{"compound": "hydroxylated m-HfO2(-111) slab with 2.3 singly coordinated and 2.3 bridge-bonded OH groups per nm² of surface", "system": "surface Hf atom (bonded to 6 O, and to O of the adsorbate; 1.8 Å below the adsorbate-free surface's top heavy atom) beside intact adsorbed BuPO3H2, coverage 0.76 per nm²", "method": "PBEsol ΔSCF on r2SCAN+rVV10 geometries", "remark": "its lab check passed, but had no case like this; its calibration, in a metal, may not carry over; at best metastable, as a reacted form is lower; less sure for a transition metal in a compound", "E_B(Hf 4f7/2) (adsorbate-free surface E_vac = 0, calibrated to one experimental line) [eV]": 21.08}
{"compound": "dried amorphous SiO2 substrate with exposed, strained silicon sites and 1.4 × 10¹⁴ free OH groups per cm²", "system": "Hf atom (bonded to 4 I, and to O of the surface) of intact adsorbed HfI4, coverage 0.69 per nm²", "method": "r2SCAN ΔSCF on r2SCAN+rVV10 geometries", "remark": "its lab check passed, but had no case like this; one small patch, and a learned potential made the glass; the surface is metastable, as it has a lower form; its calibration, in a metal, may not carry over; at best metastable, as a reacted form is lower; less sure for a transition metal in a compound", "E_B(Hf 4f7/2) (adsorbate-free surface E_vac = 0, calibrated to one experimental line) [eV]": 22.79}